Computed values

1. V4Rh4Co [I4/mmm], (001) surface, 7.3 Å film: PBEsol surface energy σ 2.98 J/m2